| compound | space group | system | functional | remark | calculated band gap [eV] |
|---|---|---|---|---|---|
| Co3PtNi2 | - | (100) slab, film thickness ~11 Å, plane indexed on the ordered lattice, Pd replacing the outermost Ni atoms | HISS | - | 0.00 |
| ZnInAsSe | R3m | - | CAM-B3LYP | - | 3.38 |
| Ta3Os | P4/mmm | - | r²SCAN | - | 0.00 |
| V4SeS7 | P3m1 | - | HSE06+D3(BJ) | doubtful | 0.31 |
| Ru2IrCo2 | Cm | - | HSE06 | - | 0.00 |
| AgCu3 (1 0 1) surface | P4/nmm | film thickness 8.0 Å | vdW-DF3-opt2 | - | 0.00 |
| Bi3SbGa2Te9 | Cm | - | r2SCAN+rVV10 | - | 0.30 |
| RhPtNi2 | P4mm | - | vdW-DF2 | - | 0.00 |